zinc-blende CdTe, uniaxial strain ε = -1% along [111]; PBE+D3(BJ); computed minimum vertical band gap 0.658 eV [observed: unstrained CdTe (F-43m): band gap 1.45 eV (bulk)]